Computed values

When InS (Pnnm) is measured, the formation enthalpy is -33 kcal/mol (298 K). When orthorhombic InS (space group Pnnm) is calculated with PBEsol, the enthalpy of formation is -0.55 eV per atom. When a 2D sheet of Zr₂Sn₂S₅Se₃ is calculated with r²SCAN (remark: doubtful: it includes the strain energy of another functional's geometry), the enthalpy of formation is -1.03 eV per atom. When SnSi2Ge (space group P3m1) is calculated with PBE, the enthalpy of formation is 0.14 eV per atom. When Mg₅Zn₃Se₆Te₂ (space group P1, No. 1) is calculated with PBE (remark: doubtful: it includes the strain energy of another functional's geometry), the enthalpy of formation is -0.94 eV per atom. When BaMg₂PbSb (space group Pmm2, No. 25) is calculated with PBEsol, the enthalpy of formation is -0.54 eV per atom. When a 2D sheet of Sn₂S₃Se (space group Pm, No. 6) (1 monolayer) is calculated with PBE+D3(BJ), the enthalpy of formation is -0.41 eV per atom. When ScAl2InN4 (space group Pmmm) is calculated with r²SCAN, the enthalpy of formation is -1.00 eV per atom. When Al₇GaTe₄Se₄ (space group R3m, No. 160) is calculated with PBE+D3(BJ), the enthalpy of formation is -0.43 eV per atom. We ran PET-MAD-S 1.6+D3(BJ) (machine-learned potential) on ScVSi2 (space group Pmn21) and found that its enthalpy of formation is -0.66 eV per atom. When In₅P₃Sb₂ (space group I4̄m2, No. 119) is calculated with PET-OMAD-S (machine-learned potential), the enthalpy of formation is -0.11 eV per atom. We ran optB88-vdW on Ti2CuAl (space group Cmmm) and found that its enthalpy of formation is -0.24 eV per atom. When InGa₂AlO₆ (space group Cm, No. 8) is calculated with MACE-MPA-0 (machine-learned potential), the enthalpy of formation is -2.20 eV per atom.